Simulation summary

Compound  Space group  Case  Functional  Calculated band gap [eV]
Al1 P1 S4  I-4, No. 82  -  MN12-SX  3.70
TiSi3C4  P-4m2  -  HSE06  1.91
RbSe  Immm  on the lattice of KSe  GW (G0W0 from PBEsol)  3.04
TaPt5  P2/m  -  MS0  0.00
Hg4SSe2Te  Cmmm  on the lattice of Eu4SSe2Te  LDA  0.00
O6 Sn1 Te1 Zn1  P312, No. 149  on the lattice of CdSnTeO6  HSE06  2.83
ordered Ge0.25Si0.75  P-6m2, No. 187  on the lattice of SnSi3  LDA  0.33
V2In  I4/mmm  -3% biaxial strain in the (001) plane, other dimensions held  N12  0.00
Hg3 Pb1 Se2 Te2  Cm, No. 8  -  PBEsol0  1.36
Cd3Se2Te  Pmm2  on the lattice of Hg3Se2Te  HSE06  1.30
As5 B1 Ga4  R3m, No. 160  -1% uniaxial strain along [11-20]  r2SCAN  0.19
Al3 Ba1 Mg1  I-4m2, No. 119  -1% uniaxial strain along [100]  HSE06  0.00
B1 In3 N3 P1  P3m1, No. 156  -1% biaxial strain in the (11-20) plane  optB88-vdW  0.00
B3 Ga1 O12 Sc4  P-1, No. 2  -  DD-RSH-CAM  6.74
NaLaRuH6  F-43m  -  HISS  4.35
Hf1 Nb1 Ni1 Si3  Amm2, No. 38  -  HSE06  0.00